Calculated properties

KSrTi2O6 in P4/mmm / WC / energy of formation: -3.03 eV per atom
GaMo<sub>4</sub>Ge in P4/mmm, #123 / MACE-MPA-0 (machine-learned potential) / energy of formation: -0.07 eV per atom
CdRbP in P-6m2, #187 / r2SCAN meta-GGA / energy of formation: -0.45 eV per atom
Rh<sub>2</sub>TaHf in P-1, #2 / MS0 / energy of formation: -0.69 eV per atom
Nb<sub>2</sub>Pb<sub>2</sub>O<sub>7</sub> in Cmc2<sub>1</sub>, #36 / DFT-LDA (remark: doubtful: it includes the strain energy of another functional's geometry) / energy of formation: -2.42 eV per atom
TiSn<sub>2</sub>SiO<sub>6</sub> in R3, #146 / r2SCAN+rVV10 / energy of formation: -2.44 eV per atom
Ga<sub>2</sub>IrRu in Fm-3m, #225 / DFT (PBEsol) / energy of formation: -0.42 eV per atom
Ir<sub>7</sub>Mn in Fm-3m, #225 / HSE06 hybrid DFT (remark: not the ground state; doubtful) / energy of formation: -0.12 eV per atom
ordered Hg<sub>0.2</sub>Cd<sub>0.8</sub>Se in R3m, #160 / TM (remark: doubtful: it includes the strain energy of another functional's geometry) / energy of formation: -0.44 eV per atom
SnPb<sub>3</sub>SeTe<sub>3</sub> in P4/mmm, #123 / HSE06 hybrid DFT / energy of formation: -0.44 eV per atom
InGeSbS in P3m1, #156 / HSE06+D3(BJ) / energy of formation: -0.26 eV per atom
PbSnAu<sub>4</sub>Sb<sub>4</sub> in C2/m, #12 / HSE06 hybrid DFT / energy of formation: 0.01 eV per atom
Zr3PtGa5 in P-62m / r2SCAN meta-GGA / energy of formation: -0.73 eV per atom
MgB<sub>2</sub>SiO<sub>6</sub> in R-3, #148 / HSE06 hybrid DFT / energy of formation: -2.66 eV per atom
Ga<sub>2</sub>Ca<sub>2</sub>O<sub>5</sub> in Fmmm, #69 / HSE06 hybrid DFT / energy of formation: -2.45 eV per atom
Zn<sub>2</sub>NaRbP<sub>2</sub> in P-3m1, #164 / PBEsol+D3 / energy of formation: -0.40 eV per atom